First-principles data

Crystal, System, measured, Method, Remark, Result
junction between Al₀.₅Ga₀.₅Sb and AlSb grown on GaSb(110), -, -, HSE06 with spin–orbit coupling, -, electron barrier from the first layer into the second 0.067 eV; hole barrier from the first layer into the second 0.214 eV; calculated first layer's gap 1.152 eV; calculated second layer's gap 1.433 eV
AgZn/Ge (001) stack, -, -, r2SCAN meta-GGA, -, interface energy 0.84 J/m²
Au(111) on Pb-ended PbTiO3(100) (tetragonal perovskite structure), -, -, r²SCAN+rVV10, -, spacing 2.88 Å
film of AlInAs₂ (100) [zincblende (110)] on MgSiAs₂ (101), -, -, r²SCAN+rVV10 with HSE06 band edges, -, valence offset (film less substrate) -0.07 eV; conduction offset (film less substrate) -0.43 eV
Ba3Ru on amorphous SiO2, -, -, r²SCAN with HSE06 band edges, a learned potential made the glass; doubtful, hole barrier 6.475 eV
Pnma Fe3C(010) on R-3m SrCN2(11-20), -, -, r²SCAN+rVV10 with HSE06 band edges, this method failed a lab check: a barrier's change between two metals on one substrate, electron barrier 1.99 eV; hole barrier 2.42 eV
Pm-3m TbMg(100) on I-42d AgAlS2(101), -, -, r²SCAN+rVV10, -, shortest distance across 2.53 Å; interface dipole -1.27 eV
TaGe₂/c-BN (001) stack, -, -, r2SCAN meta-GGA, -, interface energy 4.07 J/m²
Pt occupying the Ti site at the junction of C49 TiSi₂(021) with Si(110), 1.19·10¹⁴ at./cm², -, HSE06 hybrid DFT, another sort of site lies lower; a nearly equal site gives another shift; the contact is strongly strained; an idealized interface; the same calculation in r2SCAN failed its lab check, segregation energy (from the interior of C49-TiSi2) -1.84 eV
junction between Al₀.₈₁₂₅Ga₀.₁₈₇₅As₀.₈₇₅Sb₀.₁₂₅ and Cd₀.₃₁₂₅Mg₀.₆₈₇₅S₀.₉₃₇₅Se₀.₀₆₂₅ grown on Ge(110), -, -, HSE06 with spin–orbit coupling, -, hole barrier from the first layer into the second 2.119 eV; calculated first layer's gap 1.611 eV; calculated second layer's gap 3.441 eV
Ni (111)/β-gallia-structured Ga₂O₃ (010), -, "Ni on Ga2O3 (β): Schottky barrier for electrons 1.07 eV (film, 298 K, Ni/Au contact on Si-doped epitaxial layer)", r²SCAN+rVV10 with HSE06 band edges, -, electron barrier 1.28 eV
YF₃ (111)/Nb (110) interface, -, -, r²SCAN+rVV10, this method missed its lab check, static permittivity of the film's bulk crystal along the normal 11.2; electronic permittivity of the film's bulk crystal along the normal 2.57
amorphous TiZnO3 on GaN, -, -, r2SCAN meta-GGA, a learned potential made the glass, insulator density 4.268 g/cm³; insulator's optical permittivity 4.369
body-centered cubic W (110)/YF₃ (010) interface, -, -, r²SCAN+rVV10, -, shortest distance across 2.23 Å; interface dipole 1.17 eV
MoNi3 on N-terminated diamond(001), -, -, r2SCAN meta-GGA, -, interface energy 3.46 J/m²
NiAl (110)/polar orthorhombic hafnia-structured ZrO₂ (100), -, -, r²SCAN+rVV10, this method failed a lab check: a work of adhesion's change between two substrates, work of separation 1.16 J/m²; work of adhesion (at most twice the metal's surface energy) 1.16 J/m²; contact angle 115 degrees